BaGeIn2Mg [Imm2]
functional: PET-OMat-S (machine-learned potential)
E_form: -0.37 eV per atom

CHf5 [R-3m]
functional: optPBE-vdW
E_form: -0.32 eV per atom

ordered W2.5Mo0.5Si [P-4m2]
functional: OFR2
remark: doubtful: it includes the strain energy of another functional's geometry
E_form: -0.09 eV per atom

ordered Mg0.4Zn0.6Se0.2Te0.8 [R3m]
functional: DFT (LDA)
remark: doubtful: it includes the strain energy of another functional's geometry
E_form: -0.54 eV per atom

Ag4Te4Ti [I-42m]
functional: GAM
E_form: -0.14 eV per atom

Cr3MoRu2 [R-3m]
functional: DFT-PBEsol
E_form: 0.14 eV per atom

Ag2GaAl2 [P-3m1]
functional: SevenNet-l3i5 (machine-learned potential)
E_form: 0.02 eV per atom

CdCu4O6Sr [Pmm2]
functional: DFT-HSE06
E_form: -0.92 eV per atom

Pt2RuV [P4/mmm]
functional: DFT-r2SCAN
remark: doubtful
E_form: -0.43 eV per atom

HfZr5N6 [P-6m2]
functional: DFT-r2SCAN
E_form: -1.90 eV per atom

LaPt3Ga4 [P4/mmm]
functional: DFT-r2SCAN
E_form: -0.89 eV per atom

ordered Cd0.25Zn0.75Se [Pm]
functional: r²SCAN+D3(BJ)-ATM
remark: doubtful: it includes the strain energy of another functional's geometry
E_form: -0.79 eV per atom